Calculated properties

With r2SCAN, we obtain for Se substituting for S (site 2 of 3) in a sheet of W2S3Te (16.7% Se) (remark: doubtful) an electron affinity of 4.41 eV.
Calculations on the (100) surface plane of orthorhombic ordered Mg$_{0.5}$Zn$_{0.5}$Se (Pna2$_{1}$) (10.6 Å film) with optB88-vdW yield an electron affinity of 3.80 eV.
Calculations on a (11-20) slab of InGaAl3Sb5 (R3m) (4.4 Å film) with r2SCAN yield an electron affinity of 3.63 eV.
Calculations on the (11$\bar{2}$0) surface plane of rhombohedral Cd$_{2}$Zn$_{2}$S$_{3}$Te (R3m) (4.0 Å film) with GAM yield an electron affinity of 3.41 eV.
With PBEsol+D3, we obtain for the (100) surface of Mg2CdSe2Te (Cmc21) (6.5 Å film) an electron affinity of 3.16 eV.
Calculations on the (100) surface plane of tetragonal perovskite cesium strontium chloride (11.6 Å film) with r2SCAN yield an electron affinity of 1.70 eV.
With HSE06+D3, we obtain for a nanosheet of monoclinic MgB$_{2}$F$_{8}$ (C2/m) (2 layers) an electron affinity of 1.96 eV.
With TASK, we obtain for the (010) surface plane of monoclinic ordered In$_{0.25}$Al$_{0.75}$Sb (Cm) (11.1 Å film) an electron affinity of 3.75 eV.
Calculations on the (100) surface of Ga5NPAs3 (Imm2) (7.6 Å film) with HISS yield an electron affinity of 4.23 eV.
Calculations on the (100) surface plane of tetragonal AuAg$_{2}$SiSe$_{4}$ (I$\bar{4}$2m) (11.5 Å film) with PBEsol yield an electron affinity of 5.67 eV.
With GAM, we obtain for the (100) surface of Hg3ZnSe4 (I-42m) (9.0 Å film) an electron affinity of 5.00 eV.
With PBEsol, we obtain for a neutral missing iodine atom (next to 3 Ge) in a sheet of SrGe$_{2}$I$_{6}$ (27-atom cell) an electron affinity of 4.38 eV.
Calculations on a nanosheet of monoclinic Sn$_{2}$Ge$_{2}$S$_{3}$Se$_{5}$ (Pm) (1 layer) with MVS (remark: doubtful) yield an electron affinity of 5.60 eV.
Calculations on phosphorus-site tellurium in a sheet of RhPCl$_{2}$ (1 in 9) with MS1 (remark: doubtful) yield an electron affinity of 5.30 eV.
Calculations on the (10$\bar{1}$0) surface plane of rhombohedral Cs$_{4}$RbCuSb$_{2}$ (R$\bar{3}$m) (9.1 Å film) with HSE06 yield an electron affinity of 1.36 eV.
Calculations on the (100) surface plane of tetragonal Al$_{2}$BP$_{2}$As (I$\bar{4}$m2) (7.3 Å film) with PBEsol+D3 yield an electron affinity of 4.79 eV.